DFT results

| crystal | symmetry | theory | theoretical band gap [eV] |
|---|---|---|---|
| orthorhombic AgAl16O40Ti7 | Fmm2 | hybrid DFT (HSE06) | 1.65 |